1. tetragonal Pt6Zn2N in P4/mmm: r2SCAN average DOS within approximately ±0.2 eV of the Fermi level 0.484 states/eV per atom
2. orthorhombic PbGe2S2Se in Cmc21, on the lattice of PbSn2S2Se: PET-MAD-S 1.6 (machine-learned potential) (remark: without LO-TO splitting) ω_max(Γ) 306 cm-1
3. trigonal LaZrCo2Ge2 in P-3m1: HSE06 V/N 18.2 Å³/atom
4. monoclinic Au3Sn6Bi2Sb in C2/m: WC (remark: doubtful: it includes the strain energy of another functional's geometry) E_mix (ref. AuSn2Sb and AuSn2Bi, both R-3m) 1.201 meV per atom